{"compound": "GeMoSi3Ta", "space_group": "Amm2, No. 38", "method": "r2SCAN", "DOS near EF (about ±0.2 eV) [states/eV per atom]": 0.249}
{"compound": "CrN2Ta", "space_group": "Imm2, No. 44", "method": "PW91", "DOS near EF (about ±0.2 eV) [states/eV per atom]": 0.526, "Fermi velocity averaged over the Fermi surface [10⁵ m/s]": 2.160, "DOS spin polarization near EF [%]": 67.65, "maximum local spin moment [μB]": 0.993}